DFT results

formula, space group, system, method, remark, result
wurtzite ZnO, -, "Li in an interstitial position neighboring N at the O position, charge +1, spin 1/2, about Cs symmetry, nucleus: Zn with 3 O at 1.91 to 2.08 Å, 1 N at 1.96 Å and 1 Li at 2.38 Å, 1.96 Å from the atom with the most spin, mean of 2 alike", PBEsol on HSE06 geometries, -, ⁶⁷Zn quadrupolar coupling constant C_Q 25.6 MHz; net unpaired spin inside the atomic Voronoi polyhedron 0.012 electrons
corundum (Al2O3), -, "H in an interstitial position neighboring Zn at the Al position, charge -1, spin 1/2, about C3 symmetry, nucleus: Zn with 1 H at 1.77 Å and 6 O at 1.99 to 2.15 Å, part of the defect, 1.77 Å from the atom with the most spin", PBEsol on HSE06 geometries, this charge is never the stable one, ⁶⁷Zn quadrupolar coupling constant C_Q 2.72 MHz; net unpaired spin inside the atomic Voronoi polyhedron 0.037 electrons
InGaZnO4, P2/m, "Os at the Ga position, Ga and Zn ordered in rows, charge 0, spin 3/2, about Cs symmetry, nucleus: Zn with 4 O at 1.96 to 2.01 Å, 3.54 Å from the atom with the most spin, mean of 2 alike", DD-PBE0 on HSE06 geometries, "the sign means little, as η is near 1", ⁶⁷Zn quadrupolar coupling constant C_Q 6.47 MHz
wurtzite GaN, -, "Zn at the Ga position neighboring Mn at the Ga position, charge +1, spin 1, about Cs symmetry, nucleus: Zn with 4 N at 1.99 to 2.18 Å, part of the defect, 3.24 Å from the atom with the most spin", DD-PBE0 on HSE06 geometries, -, ⁶⁷Zn quadrupolar coupling constant C_Q 30.9 MHz; net unpaired spin inside the atomic Voronoi polyhedron 0.005 electrons